Computed values

Within PBEsol, an indium-for-silver substitution (In_Ag) in AgTa8 [I4/mmm, #139] (1 in 5) is found to have a density of states N(E) averaged over approximately E_F ± 0.4 eV of 0.899 states/eV per atom.